Calculated properties

DFT (PBEsol) gives rhombohedral AlBi2FeO6 [R3] (using the ScBi2FeO6 cell parameters) a magnetic moment per atom of 0.50 μB/atom.